r2SCAN predicts that a Zn atom (bonded to 4 O; to 5 O without the defect; 2.85 Å from the defect) at an O vacancy with one H 3.3 Å away (charge -1; as H on metal; the missing O was bonded to 2 In and 2 Zn; the metals nearest to the vacant site are In at 1.6 Å, Zn at 1.8 Å, Zn at 2.0 Å, Zn at 2.3 Å and Zn at 3.6 Å) in amorphous In-Ga-Zn-O (In:Ga:Zn = 5:1:6) (remark: not checked against measurements; a learned potential made the glass; it may ionize in a larger cell; metals trap two of the electrons, and in HSE06 such forms are almost never as stable as charge +1; without the cell's charged background, about 0.2 eV higher per unit of positive charge; with the core hole its sign may differ) has an initial-state Zn 1s binding energy relative to the average for zinc in the defect-free film of -0.61 eV and an initial-state Zn 1s core-level binding energy shift relative to the same atom in the defect-free structure of 0.07 eV.
r2SCAN gives a Zn atom (with a share of the trapped electrons; neighbours O at 2.03, 2.04 and 2.13 Å; nearest metal Zn at 2.61 Å; 2.01 Å from the defect) at an O vacancy holding one H (charge -1; as H on metal; the missing O was bonded to 4 Zn; nearest metals Zn at 1.9 Å, Zn at 2.0 Å, Zn at 2.1 Å, Zn at 2.2 Å and Zn at 3.4 Å) in amorphous Ga-Zn mixed oxide with a molar Ga-to-Zn ratio of 1:5 (remark: not checked against measurements; a learned potential made the glass; it may ionize in a larger cell; metals trap two of the electrons, and in HSE06 such forms are almost never as stable as charge +1; without the cell's charged background, about 0.2 eV higher per unit of positive charge; with the core hole its sign may differ) an initial-state Zn 1s binding energy relative to the average for zinc in the defect-free film of 0.39 eV and an initial-state Zn 1s core-level binding energy shift relative to the same atom in the defect-free structure of 0.46 eV.
r2SCAN gives a Zn atom (bonded to 4 O; 3.72 Å from the defect) at interstitial H (charge -1; as H on metal; nearest metals Ga at 1.6 Å, Ga at 2.0 Å, Ga at 2.9 Å, In at 3.0 Å and Zn at 3.3 Å) in amorphous In-Ga-Zn-O (In:Ga:Zn = 1:3:6) (remark: not checked against measurements; a learned potential made the glass; usually not the lowest form at this charge; without the cell's charged background, about 0.2 eV higher per unit of positive charge; with the core hole its sign may differ) an initial-state Zn 1s binding energy relative to the average for zinc in the defect-free film of -0.04 eV and an initial-state Zn 1s core-level binding energy shift relative to the same atom in the defect-free structure of -0.27 eV.
r2SCAN gives a Zn atom (bonded to 5 O; 3.85 Å from the defect) at an O vacancy holding two H (charge 0; as two H on metals; the missing O was bonded to 4 In; nearest metals In at 1.9 Å, In at 2.1 Å, In at 2.4 Å, In at 2.6 Å and In at 3.4 Å) in amorphous In-Zn mixed oxide with a molar In-to-Zn ratio of 2:1 (remark: not checked against measurements; a learned potential made the glass; with the core hole its sign may differ) an initial-state Zn 1s binding energy relative to the average for zinc in the defect-free film of -0.15 eV and an initial-state Zn 1s core-level binding energy shift relative to the same atom in the defect-free structure of 0.03 eV.